Calculated properties

We ran HSE06 ΔSCF on r2SCAN geometries on an O atom (neighbours Ga at 1.88 Å (which has 4 O), Zn at 1.89 Å (3 O), Zn at 1.93 Å (4 O); 2.51 Å from the defect) at an O vacancy holding one H (charge -1; as H on metal; the missing O was bonded to 2 In and 2 Zn; nearest metals In at 1.7 Å, In at 2.0 Å, Zn at 2.3 Å, Zn at 2.9 Å and Ga at 3.6 Å) in a-InGaZnO (In:Ga:Zn = 5:1:3) (remark: not checked against measurements; a learned potential made the glass; it may ionize in a larger cell; metals trap two of the electrons, and in HSE06 such forms are almost never as stable as charge +1; without the cell's charged background, about 0.2 eV higher per unit of positive charge) and found that its O 1s core-level shift (CLS) from the mean O binding energy in the pristine film is -0.28 eV.

When an O atom (bonded to 1 H at 1.00 Å, 1 Zn at 1.99 Å and 1 In at 2.08 Å; bonded to the added H; 2.1 Å into the amorphous InGaZn4O7 from the interface) at N on O's site with added H (charge +6; 4.0 Å into the amorphous InGaZn4O7 from the interface) in a stack of amorphous HfO2 on amorphous InGaZn4O7 is calculated with r2SCAN ΔSCF on HSE06 geometries (remark: atoms' shifts narrowly missed their lab check; one small model of the interface; includes a wider rearrangement of the stack; an unsure alignment; atoms move off their sites), the O 1s BE shift (reference: mean peak position inside the amorphous InGaZn4O7, defect absent) is 1.42 eV.

When an O atom (bonded to 2 Si at 1.61 to 1.68 Å with an angle of 119°; 3.1 Å from the defect's centre; 0.4 Å into the amorphous SiO2 from the interface) at a Ge dangling bond (backed by two Si and one Ge) (charge -1; 0.9 Å into the Si0.25Ge0.75 from the interface) in a stack of relaxed-Si0.25Ge0.75(001)/SiO2 heterostructure is calculated with HSE06 ΔSCF (remark: atoms' shifts narrowly missed their lab check; one small model of the interface; the alloy is an ordered stand-in), the O 1s binding energy shift with respect to the same atom without the defect is -0.57 eV.

We ran r2SCAN ΔSCF on an O atom (neighbours Ga at 1.85 Å (which has 5 O), Ga at 1.90 Å (3 O), Zn at 1.97 Å (5 O); 3.24 Å from the defect) at an O vacancy (charge 0; the missing O was bonded to 3 Ga; nearest metals Ga at 1.5 Å, Ga at 1.7 Å, Ga at 2.9 Å, Ga at 3.0 Å and Zn at 3.5 Å) in amorphous ternary oxide containing gallium and zinc in a mole ratio of 5 to 1 (remark: not checked against measurements; a learned potential made the glass) and found that its O 1s core-level shift (CLS) from the mean O binding energy in the pristine film is -0.64 eV.

When an O atom (neighbours Ga at 1.85 Å (which has 4 O), In at 2.14 Å (5 O), In at 2.32 Å (6 O), In at 2.33 Å (6 O)) in amorphous ternary oxide containing indium and gallium in a mole ratio of 2 to 1 (non-defective cell, melt-quench realization 6) is calculated with LAK ΔSCF on r2SCAN geometries (remark: not checked against measurements; a learned potential made the glass), the O 1s core-level shift (CLS) from the mean O binding energy in the pristine film is 0.16 eV.

When an O atom (bonded to 1 H at 0.97 Å, 1 Ga at 1.81 Å and 1 Zn at 2.05 Å; bonded to the added H; 5.9 Å into the amorphous InGaZnO4 from the interface) at an O vacancy with added 2 H (charge +4; 5.5 Å into the amorphous InGaZnO4 from the interface) in a stack of amorphous HfO2 on amorphous InGaZnO4 is calculated with r2SCAN ΔSCF on HSE06 geometries (remark: atoms' shifts narrowly missed their lab check; one small model of the interface; includes a wider rearrangement of the stack; atoms move off their sites; the passivant doesn't stay bonded at the defect), the O 1s BE shift (reference: mean peak position inside the amorphous InGaZnO4, defect absent) is 1.90 eV.

When an O atom (bonded to 2 W at 2.05 to 2.18 Å and 2 Hf at 2.14 to 2.21 Å; 3.9 Å from the defect's centre; 1.6 Å into the orthorhombic Hf0.5Zr0.5O2 from the electrode's outer plane that the polarization points towards) at F on O's site (2.1 Å into the orthorhombic Hf0.5Zr0.5O2 from the electrode's outer plane that the polarization points towards) in a stack of orthorhombic Hf0.5Zr0.5O2 MIM structure with W(001) electrodes is calculated with PBEsol ΔSCF on r2SCAN geometries (remark: atoms' shifts narrowly missed their lab check; one small model of the interface; the shift's zero is unsure by a few tenths of an eV), the chemical shift of the O 1s line relative to its mean in defect-free orthorhombic Hf0.5Zr0.5O2 3 to 5.5 Å from the metal is 0.20 eV, the initial-state part of the O 1s shift (relative to the mean line 3 to 5.5 Å from the metal in the orthorhombic Hf0.5Zr0.5O2 without the defect) is 0.75 eV and the final-state (screening) part of the O 1s shift (relative to the mean line 3 to 5.5 Å from the metal in the orthorhombic Hf0.5Zr0.5O2 without the defect) is -0.55 eV.

We ran r2SCAN ΔSCF on HSE06 geometries on an O atom (bonded to 3 Al at 1.79 to 1.93 Å; 3.6 Å into the amorphous Al2O3 from the interface) in a stack of a-Al2O3/a-InGaZn4O7 stack (remark: atoms' shifts narrowly missed their lab check; one small model of the interface) and found that its E_B − ⟨E_B⟩ for O 1s (average taken inside the amorphous Al2O3) is 0.20 eV.

When Si on Hf's site next to Ti on Hf's site in monoclinic HfO2 (space group P21/c) (charge 0, atom: O with 1 Si at 1.69 Å and 2 Hf at 2.31 to 2.37 Å, 1.7 Å from the defect) is calculated with r2SCAN ΔSCF (remark: such values missed their lab check), the O 1s binding energy shift with respect to the corresponding site in the pristine bulk is 0.21 eV, the O 1s core-level binding energy shift relative to the average over O sites in the perfect crystal is 0.46 eV, the O 1s BE shift due to initial-state effects, relative to the same lattice site in the pristine bulk is 0.04 eV and the final-state term of the O 1s CLS (referenced to the equivalent site in the defect-free bulk) is 0.17 eV.

We ran LAK ΔSCF on r2SCAN geometries on an O atom (neighbours Ga at 1.81 Å (which has 4 O), Ga at 2.01 Å (4 O), In at 2.11 Å (4 O); 2.4 Å from the defect) at interstitial H (charge -1; as H on metal; nearest metals Ga at 1.6 Å, In at 2.2 Å, Zn at 2.6 Å, Zn at 2.7 Å and Ga at 3.6 Å) in a-InGaZnO (In:Ga:Zn = 1:1:2) (remark: not checked against measurements; a learned potential made the glass; usually not the lowest form at this charge; includes a lasting rearrangement of the glass; without the cell's charged background, about 0.2 eV higher per unit of positive charge) and found that its O 1s core-level shift (CLS) from the mean O binding energy in the pristine film is 0.04 eV.

When an O atom (bonded to 2 Si of the surface) of reacted O2 (split into O (on Si) and O (on Ge and Si)) on bare Si0.5Ge0.5(100), with buckled dimers (p(2×2)) (coverage 0.82 per nm²) is calculated with PBEsol ΔSCF on r2SCAN+rVV10 geometries (remark: not checked against measurements; one random arrangement of the alloy; other products may be lower), the O 1s core-level shift with respect to O bound to 2 H atoms in gaseous H2O is -4.08 eV.

When an O atom (bonded to 1 Al at 1.86 Å and 2 In at 2.02 to 2.15 Å; 4.6 Å from the defect's centre; 0.6 Å into the amorphous In3GaZn2O8 from the interface) at an O vacancy (charge 0; 1.2 Å into the amorphous Al2O3 from the interface) in a stack of a-Al2O3/a-In3GaZn2O8 stack is calculated with r2SCAN ΔSCF on HSE06 geometries (remark: atoms' shifts narrowly missed their lab check; one small model of the interface), the O 1s binding energy shift with respect to the same atom without the defect is -0.02 eV.

We ran r2SCAN ΔSCF on HSE06 geometries on an O atom (bonded to 1 H at 0.97 Å and 2 Hf at 2.03 to 2.18 Å; bonded to the added H; 0.1 Å into the monoclinic HfO2 from the interface) at an O vacancy with added 2 H (charge +4; 0.5 Å into the amorphous SiO2 from the interface) in a stack of amorphous SiO2 with a monoclinic HfO2(001) overlayer (remark: atoms' shifts narrowly missed their lab check; one small model of the interface; atoms move off their sites; the passivant doesn't stay bonded at the defect) and found that its O 1s binding energy shift with respect to the same atom without the defect is 3.66 eV.

We ran PBEsol ΔSCF on HSE06 geometries on an O atom (bonded to 2 Si at 1.62 to 1.70 Å with an angle of 133°; 1.6 Å from the defect's centre; 0.1 Å into the Si from the interface) at a Si dangling bond (backed by two Si and one O) (charge +1; 0.9 Å into the Si from the interface) in a stack of HfO2 on (001) silicon (remark: atoms' shifts narrowly missed their lab check; one small model of the interface; includes this model's interface dipole) and found that its O 1s BE shift (reference: mean peak position inside the amorphous HfO2, defect absent) is 1.28 eV, its initial-state term of the O 1s XPS chemical shift, measured from the mean peak position within the amorphous HfO2 layer of the model without the defect is 1.60 eV and its O 1s final-state shift, referenced to the mean peak position in the interior of the pristine amorphous HfO2 is -0.32 eV.

When an O atom (in a molecule with no bond to the surface; bonded to C and Si; one of 3 alike) of intact adsorbed (3-aminopropyl)triethoxysilane on hydroxyl-terminated α-Al2O3(0001) at a bridging OH coverage of 15.3 nm⁻² (at a coverage of 0.73/nm²) is calculated with PBEsol ΔSCF on r2SCAN+rVV10 geometries (remark: not checked against measurements), the core-level O 1s binding-energy shift (relative to O bonded to C and Si in gaseous APTES) is -0.16 eV.

When an O atom (bonded to 2 Si at 1.59 to 1.72 Å with an angle of 133°; 2.3 Å from the defect's centre; 1.2 Å into the amorphous SiO2 from the interface) at interstitial H (charge -1; 0.1 Å into the Si0.75Ge0.25 from the interface) in a stack of SiO2/Si0.75Ge0.25(110) stack with the Si0.75Ge0.25 coherently strained to silicon is calculated with r2SCAN ΔSCF on HSE06 geometries (remark: atoms' shifts narrowly missed their lab check; one small model of the interface), the O 1s binding energy shift with respect to the same atom without the defect is -1.26 eV.

We ran LAK ΔSCF on r2SCAN geometries on a hydroxyl's O at interstitial H (charge +1) in amorphous Ga-Zn oxide (Ga:Zn = 1:2) (remark: a learned potential made the glass; without the cell's charged background, about 0.2 eV higher per unit of positive charge; most sites include a lasting rearrangement of the glass) and found that its O 1s XPS binding-energy shift from the element's average in the defect-free film (mean over the 9 sites 3-fold coordinated by Zn) is 1.57 eV.

When an O atom (of a hydroxyl; neighbours In at 2.23 Å (which has 7 O), In at 2.24 Å (6 O), In at 2.52 Å (5 O); H at 0.967 Å; 0.97 Å from the defect) at interstitial H (charge -1; as a hydroxyl; nearest metals In at 2.5 Å, In at 2.7 Å, In at 2.9 Å, In at 2.9 Å and In at 3.1 Å) in In2O3 in the amorphous state is calculated with LAK ΔSCF on r2SCAN geometries (remark: a learned potential made the glass; the structure isn't a minimum in HSE06; it may ionize in a larger cell; metals trap two of the electrons, and in HSE06 such forms are almost never as stable as charge +1; without the cell's charged background, about 0.2 eV higher per unit of positive charge), the O 1s core-level shift (CLS) from the mean O binding energy in the pristine film is 1.16 eV.

When the Nb-La pair (Nb_Zr–La_Zr) in monoclinic ZrO2 (charge 0, atom: O with 1 Nb at 1.94 Å and 2 Zr at 2.15 to 2.21 Å, 1.9 Å from the defect) is calculated with PBEsol ΔSCF on r2SCAN geometries (remark: such values missed their lab check), the O 1s binding energy shift with respect to the corresponding site in the pristine bulk is 0.40 eV and the O 1s core-level binding energy shift relative to the average over O sites in the perfect crystal is 0.17 eV.

We ran HSE06 ΔSCF on an O atom (bonded to 3 Zr at 2.00 to 2.14 Å; 2.8 Å from the defect's centre; 4.2 Å into the amorphous ZrO2 from the interface) at an O vacancy (charge 0; 5.6 Å into the amorphous ZrO2 from the interface) in a stack of a-ZrO2/a-Al2O3 stack (remark: atoms' shifts narrowly missed their lab check; one small model of the interface) and found that its O 1s binding energy shift with respect to the same atom without the defect is -0.11 eV.

When an O atom (bonded to 3 Al at 1.79 to 1.97 Å; 2.6 Å from the defect's centre; 3.8 Å into the amorphous Al2O3 from the electrode's outer plane) at F on O's site (2.1 Å into the amorphous Al2O3 from the electrode's outer plane) in a stack of amorphous Al2O3 between TaN(001) electrodes with 4.8 more O per nm² is calculated with LAK ΔSCF on r2SCAN geometries (remark: atoms' shifts narrowly missed their lab check; one small model of the interface; the stack has a lower, rebuilt form), the O 1s binding energy shift with respect to the same atom without the defect is 0.33 eV.

When the vacancy-In pair (Va_O–In_Sn) in α-SnO (charge +1, atom: O with 3 Sn at 2.15 to 2.26 Å and 1 In at 2.41 Å, 2.4 Å from the defect) is calculated with PBEsol ΔSCF on r2SCAN geometries (remark: such values missed their lab check), the O 1s core-level shift relative to the perfect crystal is 0.04 eV.

We ran HSE06 ΔSCF on r2SCAN geometries on an O atom (of a hydroxyl; neighbours Ga at 1.88 Å (which has 5 O), Ga at 1.95 Å (4 O); H at 0.993 Å; 0.99 Å from the defect) at an O vacancy with two H 4.0 and 5.8 Å away (charge +2; as one H on metal and a hydroxyl; the missing O was bonded to 3 Ga; the metals nearest to the vacant site are Ga at 2.1 Å, Ga at 2.2 Å, Ga at 2.6 Å, Ga at 2.8 Å and Ga at 3.0 Å) in amorphous ternary oxide containing indium and gallium in a mole ratio of 1 to 5 (remark: a learned potential made the glass; includes a lasting rearrangement of the glass; without the cell's charged background, about 0.2 eV higher per unit of positive charge) and found that its O 1s core-level shift (CLS) from the mean O binding energy in the pristine film is 0.96 eV.

When an O atom (neighbours Ga at 1.87 Å (which has 5 O), In at 2.17 Å (5 O), In at 2.21 Å (6 O), In at 2.30 Å (5 O); 2.55 Å from the defect) at an O vacancy holding two H (charge 0; as two H on metals; the missing O was bonded to 3 In and 1 Ga; nearest metals In at 2.1 Å, Ga at 2.2 Å, In at 2.3 Å, In at 2.4 Å and In at 3.3 Å) in amorphous ternary oxide containing indium and gallium in a mole ratio of 3 to 1 is calculated with r2SCAN ΔSCF (remark: not checked against measurements; a learned potential made the glass), the O 1s core-level shift (CLS) from the mean O binding energy in the pristine film is -0.13 eV.

When an O atom (bonded to 1 Si at 1.62 Å, 1 Hf at 2.10 Å and 1 Zr at 2.42 Å; 3.1 Å from the defect's centre; at the interface) at an O vacancy with added 2 H (charge 0; 0.9 Å into the orthorhombic Hf0.5Zr0.5O2 from the interface) in a stack of amorphous SiO2 with an orthorhombic Hf0.5Zr0.5O2(100) overlayer is calculated with r2SCAN ΔSCF on HSE06 geometries (remark: atoms' shifts narrowly missed their lab check; one small model of the interface; the alloy is an ordered stand-in), the O 1s XPS shift relative to the mean line of pristine orthorhombic Hf0.5Zr0.5O2 is 0.21 eV.

When an O atom (neighbours In at 2.13 Å (which has 5 O), In at 2.16 Å (5 O), In at 2.29 Å (6 O), In at 2.49 Å (6 O); 3.67 Å from the defect) at an O vacancy holding one H (charge +1; as H on metal; the missing O was bonded to 3 In; nearest metals In at 2.1 Å, In at 2.2 Å, In at 2.9 Å, In at 3.7 Å and In at 3.7 Å) in a-InGaZnO (In:Ga:Zn = 4:1:1) is calculated with LAK ΔSCF on r2SCAN geometries (remark: not checked against measurements; a learned potential made the glass; without the cell's charged background, about 0.2 eV higher per unit of positive charge), the O 1s core-level shift (CLS) from the mean O binding energy in the pristine film is 0.08 eV.

When an O atom (bonded to H and C, and to Zn of the surface; donating an H bond to O) of intact adsorbed iPrOH on hydroxylated wurtzite ZnO(0001), with 5.6 bridging OH per nm² (coverage 0.92 per nm²) is calculated with r2SCAN ΔSCF on r2SCAN+rVV10 geometries (remark: not checked against measurements; the slab has an unscreened polarization field; at best metastable, as a reacted form is lower; a bond of the surface opens), the ΔBE of O 1s with respect to O bonded to H and C in isolated gas-phase iPrOH is -3.19 eV, the initial-state part of the O 1s shift (relative to O bonded to H and C in gaseous iPrOH) is -0.99 eV and the final-state (screening) part of the O 1s shift (relative to O bonded to H and C in gaseous iPrOH) is -2.20 eV.

When an O atom (neighbours Zn at 2.02 Å (which has 5 O), In at 2.14 Å (6 O), In at 2.24 Å (5 O), In at 2.29 Å (5 O)) in amorphous ternary oxide containing indium and zinc in a mole ratio of 5 to 1 (non-defective cell, melt-quench realization 4) is calculated with r2SCAN ΔSCF (remark: not checked against measurements; a learned potential made the glass), the O 1s core-level shift (CLS) from the mean O binding energy in the pristine film is 0.36 eV.

We ran PBEsol ΔSCF on r2SCAN+rVV10 geometries on an O atom (bonded to C, and to Ti of the surface; one of 4 alike) of intact adsorbed dicobalt hexacarbonyl tert-butylacetylene on clean C54-TiSi2(001) slab (at a coverage of 0.64/nm²) (remark: not checked against measurements; the thin slab distorts; the surface is metastable, as it has a lower form; partly dissociated, with a bond stretched by over 18%) and found that its ΔE_B(O 1s) + Φ(adsorbate-free surface), relative to gaseous Co2(CO)6(HC≡CtBu), O bonded to C is -4.84 eV.

When an O atom (bonded to 2 Si at 1.64 to 1.65 Å with an angle of 153°; 3.9 Å from the defect's centre; 0.3 Å into the Si from the interface) at a Si dangling bond (backed by three Si, a model of the Pb1 centre) with added S (charge 0; spin moment 1 μB; 0.3 Å into the Si from the interface) in a stack of SiO2 on Si(001) is calculated with HSE06 ΔSCF (remark: atoms' shifts narrowly missed their lab check; one small model of the interface; the mean of any spin-split line), the O 1s binding energy shift with respect to the same atom without the defect is -0.08 eV.

When an O atom (bonded to 2 Si at 1.61 to 1.64 Å with an angle of 141°; 4.1 Å from the defect's centre; 0.8 Å into the amorphous SiO2 from the Si0.75Ge0.25/SiO2 interface at the channel's lower face) at a Si dangling bond (backed by two Ge and one Si) with added Cl (charge 0; 0.1 Å into the Si0.75Ge0.25 from the Si0.75Ge0.25/SiO2 interface at the channel's lower face) in a stack of HfO2/SiO2 on Si0.75Ge0.25(001) strained to Si is calculated with HSE06 ΔSCF (remark: atoms' shifts narrowly missed their lab check; one small model of the interface; the alloy is an ordered stand-in), the E_B(O 1s) − mean E_B(O 1s, interior of defect-free a-SiO2 on the upper channel face) is -0.63 eV.

We ran r2SCAN ΔSCF on r2SCAN+rVV10 geometries on an O atom (in CO; bonded to C; one of 2 alike) of the adsorbed product of the step Co(C5H5)(CO)* → Co(C5H5)* + CO* (earlier: CoCp(CO)2 dissociates at its bond to CO) on Rh(111) (clean surface) (at a coverage of 1.01/nm²) (remark: not checked against measurements; may be in another magnetic state; the product may have lower forms) and found that its E_B(O 1s) plus adsorbate-free surface work function, minus E_B of O bonded to C in gaseous CoCp(CO)2 is -3.49 eV, its initial-state part of the O 1s shift (relative to O bonded to C in gaseous CoCp(CO)2, after adding the adsorbate-free surface's work function) is -0.33 eV and its final-state (screening) part of the O 1s shift (relative to O bonded to C in gaseous CoCp(CO)2, after adding the adsorbate-free surface's work function) is -3.16 eV.